Calculated properties

wurtzite GaN (space group P63mc), Fe on Ga's site next to In on Ga's site, charge 0, spin 5/2, about Cs symmetry, nucleus: Ga with 4 N at 1.94 to 1.95 Å, 3.15 Å from the atom with the most spin, mean of 2 alike; r2SCAN on HSE06 geometries; ⁶⁹Ga quadrupolar coupling constant C_Q 3.30 MHz; Voronoi spin population of the atom 0.009 electrons
monoclinic Ga2O3, substitutional Hf on the Ga site next to substitutional Fe on the Ga site, charge +1, spin 5/2, on the Ga site with 6 O at a mean 2.00 Å and the Ga site with 6 O at a mean 2.00 Å, about C1 symmetry, nucleus: Ga with 4 O at 1.83 to 1.86 Å, 3.29 Å from the atom with the most spin; r2SCAN on HSE06 geometries; ⁶⁹Ga quadrupolar coupling constant C_Q 13.3 MHz; Voronoi spin population of the atom 0.007 electrons